Calculated properties

| crystal | case | functional | remark | result |
|---|---|---|---|---|
| diamond (111) with a platinum ditelluride overlayer | - | r²SCAN with HSE06 band edges | this method failed its lab check | electron barrier 4.36 eV; hole barrier 0.93 eV |
| c-BN (001) with a PdGa overlayer | - | r²SCAN with HSE06 band edges | this method failed its lab check | electron barrier 3.75 eV; hole barrier 2.03 eV |
| Y3Ge5(0001)/Ge(111) interface | - | DFT (r2SCAN) | an idealized interface; this method failed its lab check | electron barrier -0.07 eV; hole barrier 0.43 eV |
| InGaAs2 (001) with a Pd2Ge overlayer | - | r²SCAN with HSE06 band edges | this method failed a lab check: a barrier's change between two contacts on one III–V crystal; this method failed a lab check: a barrier's change between two nitrides or other such compounds on Si or Ge | electron barrier -0.02 eV; hole barrier 0.54 eV |
| gadolinium antimonide (100)/sodium yttrium sulfide (10-14) | - | r²SCAN+rVV10 with HSE06 band edges | this method failed a lab check: a barrier's change between two metals on one substrate; 4f levels left out | electron barrier 1.02 eV; hole barrier 2.16 eV |
| Sc_Ti substitutional defect at the Ti3SiC2(0001)//4H-SiC(0001) interface | 2D concentration of 3.05×10¹⁴ atoms per cm² | hybrid DFT (HSE06) | the cell has a built-in field; an idealized interface; the same calculation in r2SCAN failed its lab check on Si and Ge | electron barrier 1.30 eV; hole barrier 1.83 eV |
| ErZn12 on AlN(000-1) | - | r²SCAN with HSE06 band edges | this method failed its lab check; 4f levels left out | electron barrier 3.01 eV; hole barrier 2.60 eV |
| P-6m2 TaN(10-10) on P63/mmc InSe(0001) | - | r²SCAN+rVV10 with HSE06 band edges | this method failed a lab check: a barrier's change between two metals on one substrate | electron barrier 0.87 eV; hole barrier 0.25 eV |
| Hf3Si2 (110)/Ba3P2O8 (0001) | - | r²SCAN+rVV10 with HSE06 band edges | this method failed a lab check: a barrier's change between two metals on one substrate | electron barrier 2.33 eV; hole barrier 4.73 eV |
| NbN on H-terminated diamond(001) | - | r²SCAN with HSE06 band edges | this method failed its lab check | electron barrier 4.11 eV; hole barrier 1.18 eV |
| Au(111) on Nb2O5(111) (B-type pentoxide structure) | - | r²SCAN+rVV10 with HSE06 band edges | - | electron barrier 0.93 eV |
| HoTl (110)/tin dioxide (100) | - | r²SCAN+rVV10 with HSE06 band edges | this method failed a lab check: a barrier's change between two metals on one substrate; 4f levels left out | electron barrier -0.66 eV; hole barrier 3.51 eV |